First-principles data

[r2SCAN+rVV10] ThCdSe3 (space group Cmcm), (011) facet: E_surf = 0.7 J m-2
[r2SCAN meta-GGA] Pt5Cs6 (space group R-3), (21-31) facet (remark: perhaps lowered by a distortion): E_surf = 0.3 J m-2